DFT results

Formula & Symmetry & System & Theory & Remark & Result \\
\hline
amorphous In-Ga-Zn oxide (In:Ga:Zn = 4:2:3) & - & Ga atom (neighbours O at 1.82, 1.83, 1.84 and 1.89 Å; nearest metal Ga at 3.04 Å), defect-free, quenched sample 4 & HSE06 ΔSCF on r2SCAN geometries & not checked against measurements; a learned potential made the glass & Ga 2p chemical shift in binding energy, referenced to the average of all Ga sites in the defect-free film -0.10 eV \\
a-InGaZnO₄ & - & Ga atom (neighbours O at 1.92, 1.95, 1.98, 2.07, 2.09 and 2.22 Å; nearest metal Zn at 2.97 Å), defect-free, melt-quenched sample 6 & HSE06 ΔSCF on r2SCAN geometries & not checked against measurements; a learned potential made the glass & Ga 2p chemical shift in binding energy, referenced to the average of all Ga sites in the defect-free film 0.11 eV \\
GaN/SiO₂ heterostructure formed on the polar surfaces of GaN & - & Ga atom (bonded to 3 N at 1.93 to 1.95 Å; 1.9 Å from the defect's centre; 5.9 Å into the GaN from the interface at the Ga face (0001) of GaN) at an N vacancy (charge +1; 5.9 Å into the GaN from the interface at the N face (000-1) of GaN) in a stack & PBEsol ΔSCF on HSE06 geometries & atoms' shifts narrowly missed their lab check; one small model of the interface & Ga 2p binding energy shift referenced to the average in the interior of defect-free GaN 0.54 eV; Ga 2p initial-state shift with respect to the average binding energy in the interior of the GaN without the defect 0.95 eV; screening contribution to the Ga 2p core-level shift, referenced to the average inside the GaN without the defect -0.41 eV \\
amorphous 1:4:1 indium-gallium-zinc oxide & - & Ga atom (with a share of the trapped electrons; neighbours O at 1.96, 1.96 and 1.96 Å; nearest metal In at 2.67 Å; 1.53 Å from the defect) at an O vacancy holding one H (charge -1; as H on metal; the missing O was bonded to 1 In and 2 Ga; nearest metals Ga at 1.5 Å, In at 1.6 Å, Ga at 2.3 Å, Ga at 3.3 Å and Zn at 3.6 Å) & HSE06 ΔSCF on r2SCAN geometries & not checked against measurements; a learned potential made the glass; metals trap two of the electrons, and in HSE06 such forms are almost never as stable as charge +1; without the cell's charged background, about 0.2 eV higher per unit of positive charge & Ga 2p chemical shift in binding energy, referenced to the average of all Ga sites in the defect-free film 0.20 eV \\
amorphous Al2O3 on amorphous In3GaZn2O8 & - & Ga atom (bonded to 4 O at 1.79 to 1.89 Å; 2.5 Å from the defect's centre; 0.7 Å into the amorphous In3GaZn2O8 from the interface) at an O vacancy with added H (charge +3; 2.2 Å into the amorphous In3GaZn2O8 from the interface) in a stack & HSE06 ΔSCF & atoms' shifts narrowly missed their lab check; one small model of the interface; includes a wider rearrangement of the stack; atoms move off their sites; the passivant doesn't stay bonded at the defect & Ga 2p core-level shift (CLS) referenced to the same atom in the defect-free cell 0.80 eV \\
amorphous In-Ga-Zn oxide (In:Ga:Zn = 2:3:1) & - & Ga atom (neighbours O at 1.79, 1.80, 1.87 and 1.91 Å; nearest metal Zn at 2.93 Å; 2.42 Å from the defect) at interstitial H (charge +1; as a hydroxyl; nearest metals Ga at 2.4 Å, Ga at 2.5 Å, Ga at 2.8 Å, Ga at 2.8 Å and In at 3.2 Å) & HSE06 ΔSCF on r2SCAN geometries & not checked against measurements; a learned potential made the glass; without the cell's charged background, about 0.2 eV higher per unit of positive charge & Ga 2p chemical shift in binding energy, referenced to the average of all Ga sites in the defect-free film 0.47 eV \\
zinc-blende GaAs & F-43m & N on As's site next to a vacancy of As, charge -1, atom: Ga with 1 N at 2.11 Å, 2 As at 2.54 to 2.72 Å and 1 Ga at 2.86 Å, 2.1 Å from the defect & PBEsol ΔSCF on r2SCAN geometries & such values missed their lab check, which had only other elements; one k-point can split like atoms by about 0.3 eV & Ga 2p XPS chemical shift relative to the defect-free host -0.32 eV \\
a-Ga₂O₃ & - & Ga atom (neighbours O at 1.88, 1.88, 1.89, 1.94 and 2.20 Å; nearest metal Ga at 3.05 Å; 3.13 Å from the defect) at interstitial H (charge +1; as a hydroxyl; nearest metals Ga at 2.3 Å, Ga at 2.4 Å, Ga at 2.5 Å, Ga at 2.7 Å and Ga at 3.1 Å) & HSE06 ΔSCF on r2SCAN geometries & not checked against measurements; a learned potential made the glass; without the cell's charged background, about 0.2 eV higher per unit of positive charge & Ga 2p chemical shift in binding energy, referenced to the average of all Ga sites in the defect-free film 0.08 eV \\
amorphous In-Ga-Zn oxide (In:Ga:Zn = 3:1:1) & - & Ga atom (with a share of the trapped electrons; neighbours O at 1.92, 1.93 and 1.99 Å; nearest metal In at 2.96 Å; 1.58 Å from the defect) at an O vacancy (charge 0; the missing O was bonded to 2 In and 1 Ga; nearest metals Ga at 1.6 Å, In at 1.9 Å, In at 2.6 Å, In at 3.5 Å and In at 3.7 Å) & LAK ΔSCF on r2SCAN geometries & not checked against measurements; a learned potential made the glass; it may ionize in a larger cell & Ga 2p chemical shift in binding energy, referenced to the average of all Ga sites in the defect-free film -0.48 eV \\
amorphous 4:1:1 indium-gallium-zinc oxide & - & Ga atom (with a share of the trapped electrons; neighbours O at 1.88, 1.89 and 1.98 Å; nearest metal In at 2.66 Å; 1.42 Å from the defect) at an O vacancy (charge 0; the missing O was bonded to 1 In and 2 Ga; nearest metals Ga at 1.4 Å, In at 1.9 Å, Ga at 2.0 Å, In at 3.5 Å and In at 3.6 Å) & r2SCAN ΔSCF & not checked against measurements; a learned potential made the glass & Ga 2p chemical shift in binding energy, referenced to the average of all Ga sites in the defect-free film -0.32 eV \\
diamond cubic Si & Fd3̄m, No. 227 & pair made of a substitutional germanium dopant and a substitutional gallium dopant, charge -1, atom: Ga with 3 Si at 2.38 Å and 1 Ge at 2.42 Å, part of the defect & PBEsol ΔSCF on r2SCAN geometries & such values missed their lab check, which had only other elements; one k-point can split like atoms by about 0.3 eV & Ga 2p binding energy minus that of gallium substituting for silicon in charge state -1 0.03 eV \\
amorphous 1:3:2 indium-gallium-zinc oxide & - & Ga atom (neighbours O at 1.83, 1.86, 1.87 and 1.89 Å; nearest metal Ga at 3.09 Å; 2.32 Å from the defect) at interstitial H (charge +1; as a hydroxyl; nearest metals Ga at 2.3 Å, Zn at 2.4 Å, Ga at 3.3 Å, Zn at 3.3 Å and Zn at 3.4 Å) & r2SCAN ΔSCF & not checked against measurements; a learned potential made the glass; without the cell's charged background, about 0.2 eV higher per unit of positive charge & Ga 2p chemical shift in binding energy, referenced to the average of all Ga sites in the defect-free film 0.71 eV \\
amorphous In-Ga mixed oxide with a molar In-to-Ga ratio of 1:1 & - & Ga atom (neighbours O at 1.82, 1.82 and 1.97 Å; H at 1.54 Å; nearest metal Ga at 2.91 Å; 1.54 Å from the defect) at an O vacancy holding two H (charge 0; as two H on metals; the missing O was bonded to 1 In and 2 Ga; nearest metals Ga at 1.9 Å, Ga at 2.0 Å, In at 2.2 Å, In at 3.5 Å and Ga at 3.7 Å) & HSE06 ΔSCF on r2SCAN geometries & not checked against measurements; a learned potential made the glass & Ga 2p chemical shift in binding energy, referenced to the average of all Ga sites in the defect-free film 0.03 eV \\
amorphous 1:3:6 indium-gallium-zinc oxide & - & Ga atom (neighbours O at 1.79, 1.79, 1.85 and 1.93 Å; nearest metal Zn at 2.84 Å), defect-free, melt-quenched sample 2 & HSE06 ΔSCF on r2SCAN geometries & not checked against measurements; a learned potential made the glass & Ga 2p chemical shift in binding energy, referenced to the average of all Ga sites in the defect-free film 0.04 eV \\
amorphous In-Ga-Zn oxide (In:Ga:Zn = 3:1:2) & - & Ga atom (neighbours O at 1.80, 1.84, 1.85 and 1.87 Å; nearest metal Zn at 2.87 Å), defect-free, quenched sample 3 & r2SCAN ΔSCF & not checked against measurements; a learned potential made the glass & Ga 2p chemical shift in binding energy, referenced to the average of all Ga sites in the defect-free film -0.25 eV \\
amorphous InGaZn₄O₇ capped with amorphous HfO₂ & - & Ga atom (bonded to 5 O at 1.84 to 2.26 Å; 1.8 Å into the amorphous InGaZn4O7 from the interface) in a stack & HSE06 ΔSCF & atoms' shifts narrowly missed their lab check; one small model of the interface & Ga 2p binding energy shift relative to the average inside the amorphous InGaZn₄O₇ -0.46 eV \\